First-principles data

Substitutional Mn on the Si site in 4H-silicon carbide (at a cubic (k) Si lattice site, total spin moment 3 μB in the 0 charge state and 4 μB in the -1 charge state) was studied in hybrid DFT (HSE06), where its ΔQ (0/-1) equals 0.68 amu^½ Å and its maximum displacement of any atom between the q = 0 and q = -1 geometries equals 0.09 Å.

A vacancy of O next to a vacancy of O in InGaZnO4 (space group P2/m) (with its cations ordered, on the O site with 3 In + 1 Zn neighbours at a mean 2.12 Å and the O site with 3 In + 1 Zn neighbours at a mean 2.12 Å, net spin 1 μB at charge +1 and 0 μB at charge 0, in a metastable form at charge 0) was studied in hybrid DFT (HSE06) (remark: one charge is never the lowest (negative U)), where its ΔQ (+1/0) equals 7.30 amu^½ Å and its maximum displacement of any atom between the q = +1 and q = 0 geometries equals 0.52 Å.

Within HISS, an interstitial H atom neighboring substitutional Sc on the Hf site in monoclinic hafnium dioxide (space group P21/c) (overall spin moment 1 μB when the defect charge is -1, 0 μB when it is -2) (remark: one charge is never the lowest (negative U); the pair isn't bound at some charges) is found to have a ΔQ (-1/-2) of 4.48 amu^½ Å and a maximum displacement of any atom between the q = -1 and q = -2 geometries of 0.96 Å.

Within hybrid DFT (HSE06), substitutional Re on the Zr site in baddeleyite (zirconium oxide) (overall spin moment 1 μB when the defect charge is -4, 0 μB when it is -5) (remark: one charge is never the lowest (negative U)) is found to have a ΔQ (-4/-5) of 1.91 amu^½ Å and a maximum displacement of any atom between the q = -4 and q = -5 geometries of 0.12 Å.